Calculations on Si on Hf's site next to a vacancy of O in HfO2 (Pca21) (charge 0, at a 3-fold site of O, C1 symmetry) with RPBE at r2SCAN's lattice yield a mean distance from Si to 2 O neighbours (for the defect's Si) of 1.781 Å.